{"compound": "monoclinic CeP2S6Tl", "space_group": "No. 14", "method": "DFT-r2SCAN", "bulk over shear modulus": 2.29, "longitudinal sound speed [km/s]": 3.24, "transverse sound speed [km/s]": 1.70, "mean sound speed [km/s]": 1.90, "Debye temperature [K]": 195, "minimum lattice thermal conductivity [W/(m K)]": 0.44}
{"compound": "tetragonal Au3Ba2CaSn4", "space_group": "No. 115", "method": "DFT-r2SCAN", "remark": "metallic, and in good metals electrons carry most of the heat", "bulk over shear modulus": 2.91, "longitudinal sound speed [km/s]": 3.11, "transverse sound speed [km/s]": 1.51, "mean sound speed [km/s]": 1.70, "Debye temperature [K]": 166, "minimum lattice thermal conductivity [W/(m K)]": 0.37}
{"compound": "MgZrO3", "space_group": "Pnma", "method": "DFT-r2SCAN", "bulk over shear modulus": 1.90, "longitudinal sound speed [km/s]": 7.92, "transverse sound speed [km/s]": 4.40, "mean sound speed [km/s]": 4.90, "Debye temperature [K]": 648, "minimum lattice thermal conductivity [W/(m K)]": 1.8}
{"compound": "ZrCrMn", "space_group": "Imma", "method": "DFT-r2SCAN", "remark": "metallic, and in good metals electrons carry most of the heat", "bulk over shear modulus": 1.23, "longitudinal sound speed [km/s]": 5.17, "transverse sound speed [km/s]": 3.23, "mean sound speed [km/s]": 3.56, "Debye temperature [K]": 416, "minimum lattice thermal conductivity [W/(m K)]": 1.0}
{"compound": "monoclinic Ca2N4NbZr", "space_group": "No. 10", "method": "DFT-r2SCAN", "remark": "metallic, and in good metals electrons carry most of the heat", "bulk over shear modulus": 1.33, "longitudinal sound speed [km/s]": 8.50, "transverse sound speed [km/s]": 5.21, "mean sound speed [km/s]": 5.75, "Debye temperature [K]": 735, "minimum lattice thermal conductivity [W/(m K)]": 1.9}
{"compound": "Ti10Ge3As3", "space_group": "P-62m", "method": "DFT-r2SCAN", "remark": "metallic, and in good metals electrons carry most of the heat", "bulk over shear modulus": 2.14, "longitudinal sound speed [km/s]": 6.09, "transverse sound speed [km/s]": 3.27, "mean sound speed [km/s]": 3.65, "Debye temperature [K]": 432, "minimum lattice thermal conductivity [W/(m K)]": 1.1}
{"compound": "tetragonal PdPtRh2", "space_group": "No. 99", "method": "DFT-r2SCAN", "remark": "metallic, and in good metals electrons carry most of the heat", "bulk over shear modulus": 2.47, "longitudinal sound speed [km/s]": 5.14, "transverse sound speed [km/s]": 2.64, "mean sound speed [km/s]": 2.95, "Debye temperature [K]": 361, "minimum lattice thermal conductivity [W/(m K)]": 0.98}
{"compound": "tetragonal LaYZr2", "space_group": "No. 99", "method": "DFT-r2SCAN", "remark": "metallic, and in good metals electrons carry most of the heat", "bulk over shear modulus": 2.22, "longitudinal sound speed [km/s]": 3.33, "transverse sound speed [km/s]": 1.77, "mean sound speed [km/s]": 1.98, "Debye temperature [K]": 190, "minimum lattice thermal conductivity [W/(m K)]": 0.40}
{"compound": "half-Heusler HfNiSn", "method": "DFT-r2SCAN", "bulk over shear modulus": 1.60, "longitudinal sound speed [km/s]": 4.91, "transverse sound speed [km/s]": 2.87, "mean sound speed [km/s]": 3.18, "Debye temperature [K]": 356, "minimum lattice thermal conductivity [W/(m K)]": 0.84}
{"compound": "orthorhombic CuHf2LaP4", "space_group": "No. 63", "method": "DFT-r2SCAN", "remark": "metallic, and in good metals electrons carry most of the heat", "bulk over shear modulus": 1.78, "longitudinal sound speed [km/s]": 5.16, "transverse sound speed [km/s]": 2.92, "mean sound speed [km/s]": 3.25, "Debye temperature [K]": 359, "minimum lattice thermal conductivity [W/(m K)]": 0.84}
{"compound": "tetragonal Mg2RhSc", "space_group": "No. 139", "method": "DFT-r2SCAN", "remark": "metallic, and in good metals electrons carry most of the heat", "bulk over shear modulus": 1.70, "longitudinal sound speed [km/s]": 5.35, "transverse sound speed [km/s]": 3.07, "mean sound speed [km/s]": 3.41, "Debye temperature [K]": 379, "minimum lattice thermal conductivity [W/(m K)]": 0.89}
{"compound": "ponomarevite (Cl10Cu4K4O)", "method": "DFT-r2SCAN", "bulk over shear modulus": 2.45, "longitudinal sound speed [km/s]": 3.08, "transverse sound speed [km/s]": 1.58, "mean sound speed [km/s]": 1.77, "Debye temperature [K]": 181, "minimum lattice thermal conductivity [W/(m K)]": 0.41}
{"compound": "orthorhombic BaSiSr", "space_group": "No. 62", "method": "DFT-r2SCAN", "bulk over shear modulus": 1.73, "longitudinal sound speed [km/s]": 3.65, "transverse sound speed [km/s]": 2.08, "mean sound speed [km/s]": 2.31, "Debye temperature [K]": 208, "minimum lattice thermal conductivity [W/(m K)]": 0.40}
{"compound": "hexagonal InMgSc", "space_group": "No. 194", "method": "DFT-r2SCAN", "remark": "metallic, and in good metals electrons carry most of the heat", "bulk over shear modulus": 1.58, "longitudinal sound speed [km/s]": 4.98, "transverse sound speed [km/s]": 2.91, "mean sound speed [km/s]": 3.23, "Debye temperature [K]": 343, "minimum lattice thermal conductivity [W/(m K)]": 0.76}
{"compound": "hexagonal BGdNi4", "space_group": "No. 191", "method": "DFT-r2SCAN", "remark": "metallic, and in good metals electrons carry most of the heat", "bulk over shear modulus": 2.09, "longitudinal sound speed [km/s]": 5.56, "transverse sound speed [km/s]": 3.00, "mean sound speed [km/s]": 3.35, "Debye temperature [K]": 433, "minimum lattice thermal conductivity [W/(m K)]": 1.2}
{"compound": "orthorhombic BaNd2NiO5", "space_group": "No. 71", "method": "r2SCAN+U", "bulk over shear modulus": 2.08, "longitudinal sound speed [km/s]": 5.55, "transverse sound speed [km/s]": 3.00, "mean sound speed [km/s]": 3.35, "Debye temperature [K]": 406, "minimum lattice thermal conductivity [W/(m K)]": 1.1}
{"compound": "triclinic As2Cs4MnS8", "space_group": "No. 2", "method": "r2SCAN+rVV10", "bulk over shear modulus": 2.03, "longitudinal sound speed [km/s]": 2.89, "transverse sound speed [km/s]": 1.57, "mean sound speed [km/s]": 1.76, "Debye temperature [K]": 167, "minimum lattice thermal conductivity [W/(m K)]": 0.34}
{"compound": "trigonal Bi3N2Sr9", "space_group": "No. 164", "method": "r2SCAN+rVV10", "remark": "metallic, and in good metals electrons carry most of the heat", "bulk over shear modulus": 1.43, "longitudinal sound speed [km/s]": 3.58, "transverse sound speed [km/s]": 2.15, "mean sound speed [km/s]": 2.38, "Debye temperature [K]": 225, "minimum lattice thermal conductivity [W/(m K)]": 0.44}
{"compound": "triclinic BO3Y", "space_group": "No. 2", "method": "DFT-r2SCAN", "bulk over shear modulus": 1.90, "longitudinal sound speed [km/s]": 6.64, "transverse sound speed [km/s]": 3.69, "mean sound speed [km/s]": 4.11, "Debye temperature [K]": 548, "minimum lattice thermal conductivity [W/(m K)]": 1.6}
{"compound": "tetragonal MnRuZn2", "space_group": "No. 139", "method": "DFT-r2SCAN", "remark": "metallic, and in good metals electrons carry most of the heat", "bulk over shear modulus": 2.45, "longitudinal sound speed [km/s]": 5.13, "transverse sound speed [km/s]": 2.64, "mean sound speed [km/s]": 2.95, "Debye temperature [K]": 368, "minimum lattice thermal conductivity [W/(m K)]": 1.0}
{"compound": "tetragonal Al4Ni5Ta", "space_group": "No. 123", "method": "DFT-r2SCAN", "remark": "metallic, and in good metals electrons carry most of the heat", "bulk over shear modulus": 2.34, "longitudinal sound speed [km/s]": 6.08, "transverse sound speed [km/s]": 3.17, "mean sound speed [km/s]": 3.55, "Debye temperature [K]": 459, "minimum lattice thermal conductivity [W/(m K)]": 1.3}
{"compound": "rhombohedral Co3Si7Y", "space_group": "No. 167", "method": "DFT-r2SCAN", "remark": "metallic, and in good metals electrons carry most of the heat", "bulk over shear modulus": 1.30, "longitudinal sound speed [km/s]": 7.98, "transverse sound speed [km/s]": 4.92, "mean sound speed [km/s]": 5.43, "Debye temperature [K]": 684, "minimum lattice thermal conductivity [W/(m K)]": 1.8}
{"compound": "rhombohedral BaCr6S8", "space_group": "No. 148", "method": "DFT-r2SCAN", "bulk over shear modulus": 1.72, "longitudinal sound speed [km/s]": 4.98, "transverse sound speed [km/s]": 2.85, "mean sound speed [km/s]": 3.17, "Debye temperature [K]": 350, "minimum lattice thermal conductivity [W/(m K)]": 0.82}
{"compound": "Pd2AgAu3", "space_group": "Fddd", "method": "DFT-r2SCAN", "remark": "metallic, and in good metals electrons carry most of the heat", "bulk over shear modulus": 3.89, "longitudinal sound speed [km/s]": 3.70, "transverse sound speed [km/s]": 1.62, "mean sound speed [km/s]": 1.83, "Debye temperature [K]": 214, "minimum lattice thermal conductivity [W/(m K)]": 0.60}
{"compound": "hexagonal AsBiP2Zr4", "space_group": "No. 187", "method": "DFT-r2SCAN", "remark": "metallic, and in good metals electrons carry most of the heat", "bulk over shear modulus": 1.66, "longitudinal sound speed [km/s]": 5.59, "transverse sound speed [km/s]": 3.23, "mean sound speed [km/s]": 3.59, "Debye temperature [K]": 389, "minimum lattice thermal conductivity [W/(m K)]": 0.89}
{"compound": "monoclinic Ca3Ge4Ni2", "space_group": "No. 12", "method": "DFT-r2SCAN", "remark": "metallic, and in good metals electrons carry most of the heat", "bulk over shear modulus": 1.69, "longitudinal sound speed [km/s]": 4.97, "transverse sound speed [km/s]": 2.86, "mean sound speed [km/s]": 3.18, "Debye temperature [K]": 351, "minimum lattice thermal conductivity [W/(m K)]": 0.82}
{"compound": "monoclinic ordered Sr0.75Ca0.25SnO3", "space_group": "No. 6", "method": "DFT-r2SCAN", "bulk over shear modulus": 1.89, "longitudinal sound speed [km/s]": 6.70, "transverse sound speed [km/s]": 3.73, "mean sound speed [km/s]": 4.16, "Debye temperature [K]": 526, "minimum lattice thermal conductivity [W/(m K)]": 1.4}
{"compound": "monoclinic Cl4Ti", "space_group": "No. 14", "method": "r2SCAN+rVV10", "bulk over shear modulus": 1.53, "longitudinal sound speed [km/s]": 2.65, "transverse sound speed [km/s]": 1.57, "mean sound speed [km/s]": 1.74, "Debye temperature [K]": 169, "minimum lattice thermal conductivity [W/(m K)]": 0.34}
{"compound": "rhombohedral CN2OSr2", "space_group": "No. 166", "method": "DFT-r2SCAN", "bulk over shear modulus": 4.23, "longitudinal sound speed [km/s]": 5.10, "transverse sound speed [km/s]": 2.16, "mean sound speed [km/s]": 2.44, "Debye temperature [K]": 284, "minimum lattice thermal conductivity [W/(m K)]": 0.80}
{"compound": "tetragonal LaSc3Zn4", "space_group": "No. 123", "method": "DFT-r2SCAN", "remark": "metallic, and in good metals electrons carry most of the heat", "bulk over shear modulus": 2.00, "longitudinal sound speed [km/s]": 4.60, "transverse sound speed [km/s]": 2.52, "mean sound speed [km/s]": 2.81, "Debye temperature [K]": 305, "minimum lattice thermal conductivity [W/(m K)]": 0.72}
{"compound": "hexagonal Al2CoZr6", "space_group": "No. 189", "method": "DFT-r2SCAN", "remark": "metallic, and in good metals electrons carry most of the heat", "bulk over shear modulus": 1.90, "longitudinal sound speed [km/s]": 5.57, "transverse sound speed [km/s]": 3.09, "mean sound speed [km/s]": 3.45, "Debye temperature [K]": 377, "minimum lattice thermal conductivity [W/(m K)]": 0.88}
{"compound": "Y3Mg3RhCuAu", "space_group": "P-6", "method": "DFT-r2SCAN", "remark": "metallic, and in good metals electrons carry most of the heat", "bulk over shear modulus": 3.10, "longitudinal sound speed [km/s]": 4.16, "transverse sound speed [km/s]": 1.97, "mean sound speed [km/s]": 2.22, "Debye temperature [K]": 238, "minimum lattice thermal conductivity [W/(m K)]": 0.58}